Calculated properties

Formula	Case	Theory	Remark	Result
a-HfO2/ML-WS2	W atom (bonded to 5 S at 2.37 to 2.42 Å; 2.4 Å from the defect's centre; 3.0 Å into the monolayer WS2 from the other interface) at an S vacancy (charge -1; spin moment 1 μB; 1.5 Å into the monolayer WS2 from the interface) in a stack	r²SCAN ΔSCF on HSE06+D3(BJ) geometries	atoms' shifts narrowly missed their lab check; one small model of the interface; the mean of any spin-split line	core-level W 4f binding-energy shift (relative to the same atom without the defect) -0.85 eV
amorphous HfO2 on monolayer WSe2	W atom (bonded to 5 Se at 2.48 to 2.53 Å and 1 W at 3.14 Å; 2.6 Å from the defect's centre; 3.1 Å into the monolayer WSe2 from the other interface) at a Se vacancy (charge -2; 1.6 Å into the monolayer WSe2 from the interface) in a stack	HSE06 ΔSCF on HSE06+D3(BJ) geometries	atoms' shifts narrowly missed their lab check; one small model of the interface	core-level W 4f binding-energy shift (relative to the mean line inside the monolayer WSe2 without the defect) -1.41 eV